First-principles data

PET-OMAD-S (machine-learned potential) gives BaRu2SbP [I4mm] a volume of 22 Å³/atom.
MEAM (force field) gives Fe5CoNi2 [I4/mmm] (+1% biaxial strain in the (001) plane) a volume of 12 Å³/atom.
Experimentally, GeS2 (orthorhombic, Fdd2) has a density of 2.94 g/cm³ (287 K). r²SCAN predicts that germanium disulfide [Fd-3m] has a density of 3.875 g/cm³, a mean distance to the nearest neighbour of 2.413 Å, a lattice constant a of 9.788 Å and a mean distance from the Ge site to its 6 nearest neighbours of 2.413 Å.
MACE-MPA-0 (machine-learned potential) gives TiZrCr [Imma] a volume of 17 Å³/atom.
HSE06 predicts that GeBiTe3 [P21/m] has a density of states within about 0.2 eV of the Fermi level of 0.397 states/eV per atom.
r2SCAN+rVV10 predicts that GeC2N2Se2 [P-1] has a volume of 20 Å³/atom.
rSCAN predicts that YSc3In2N6 [Amm2] (-2.4% (001) biaxial strain) has a volume of 12 Å³/atom.
SOGGA gives HfAgSiAs [P4/nmm] (cell parameters taken from HfCuSiAs) a density of states within about 0.2 eV of the Fermi level of 0.219 states/eV per atom.
SevenNet-l3i5 (machine-learned potential) predicts that manganese germanium nitride [P63/mmc] has an elastic constant C44 of 69.65 GPa, a Poisson's ratio (Hill average) of 0.301, a longitudinal speed of sound in a polycrystal of 5.553 km/s, a transverse speed of sound in a polycrystal of 2.966 km/s and an elastic Debye temperature of 440.7 K.
HSE12+SOC gives Hf2Ta3Si4 [P21/c] a density of states within about 0.4 eV of the Fermi level of 0.256 states/eV per atom.
MACE-MPA-0 (machine-learned potential) predicts that V5RuGe2 [P-4m2] (uniaxial [100] strain of -2.4%) has an energy relative to the unstrained cell of 5.895 meV/atom and a uniaxial stress, positive in tension of -5.974 GPa.
BEEF-vdW predicts that Hf2OF5 [Immm] has a formation energy of -3.6 eV/atom.
SCAN predicts that TaRh2Al5 [I4/mmm] (at 6 GPa) has a density of states within about 0.2 eV of the Fermi level of 0.150 states/eV per atom.
PET-MAD-S 1.6 (machine-learned potential) gives AlGaS2Te [Cc] a volume of 26 Å³/atom.
HSE06 predicts that Zn4Sn3SiP8 [C2] has a calculated band gap of 2.0 eV.
HSE06 predicts that SrMg3PbN4 [P1] (ordered, space group Cm, 36% unlike pairs) (remark: doubtful: a label or description may not fit the structure that was computed) has an energy relative to the Cm order with 46% unlike pairs of 0.009 meV/atom.